DFT results

PW91 run on TiGeSi in Fdd2, Zr_Ti, Zr doping level: 25% finished: D(E) averaged from about 0.4 eV below to about 0.4 eV above EF = 0.360 states/eV per atom